bare W(110), Si atom (in SiH; bonded to H, and to 4 W of the surface) of reacted SiH2I2 (split into SiH2 (on W) and 2 × I (on W)), coverage 0.88 per nm²
functional: r2SCAN ΔSCF on r2SCAN+rVV10 geometries
remark: not checked against measurements; other products may be lower
work-function-corrected Si 2p3/2 BE shift (adsorbate-free surface Φ added) relative to Si coordinated by 2 H and 2 I in gas-phase SiH2I2: -3.70 eV
Si 2p3/2 initial-state CLS (vs. Si bonded to 2 H and 2 I in gas-phase SiH2I2, adsorbate-free surface work function added): -0.79 eV
final-state (screening) part of the Si 2p3/2 shift (relative to Si bonded to 2 H and 2 I in gaseous SiH2I2, after adding the adsorbate-free surface's work function): -2.91 eV

clean GaN(10-10) surface, surface Ga atom (bonded to 4 N, and to Hf of the adsorbate; 1.2 Å below the adsorbate-free surface's top heavy atom) beside the adsorbed product of the step HfCl4 → HfCl3* + Cl*, adsorption density 1.01 nm⁻²
functional: HSE06 ΔSCF on r2SCAN+rVV10 geometries
remark: its lab check passed, but had no case like this; the product may have lower forms
Ga 2p3/2 chemical shift referenced to the substrate's own Ga 2p3/2 line: 0.53 eV